Computed values

Task: estimate the MACE-MPA-0 (machine-learned potential) result for MgAlInSiO6 in No. 146.
Answer: volume 9.9 Å^3/atom

Task: estimate the M05-2X result for Cd3Zn3Se5Te in No. 156 (under biaxial strain of +0.8% in the (0001) plane).
Answer: theoretical smallest valence-to-conduction band gap at the same k-point 3.786 eV

Task: estimate the SCAN result for CsFeO6I in No. 149 (at 5 gigapascals).
Answer: volume 15.5 Å^3/atom

Q: What does r2SCAN-L give for θ-Al2Cu in No. 140?
A: The N(E) within ~0.2 eV of EF is 0.336 states/eV per atom.

Q: What does GGA-PBEsol give for Co2IrAl4 in No. 166 (cell parameters taken from Co2NiAl4)?
A: The elastic stiffness constant C33 is 343.2 GPa, the elastic stiffness constant C44 is 94.38 GPa, the Poisson's ratio (Voigt–Reuss–Hill average) is 0.276, the longitudinal sound velocity vl (polycrystalline) is 6.679 km/s, the S-wave velocity of the polycrystalline material is 3.718 km/s and the Debye temperature ΘD from the average sound velocity is 528.5 K.

Q: What does GGA-PBEsol give for InSb in No. 194 (cell parameters taken from InAs)?
A: The N(E) within ~0.2 eV of EF is 0.366 states/eV per atom and the mean Fermi speed is 9.826 10⁵ m/s.

Q: What does DFT-LDA give for NaMgBiI6 in No. 149?
A: The theoretical band gap is 2.50 eV.

Q: What does MACE-MPA-0 (machine-learned potential) give for BaAl2HfO6 in No. 155?
A: The frequency of the lowest Γ-point optical mode (negative values denote imaginary frequencies) is -230.4 cm-1.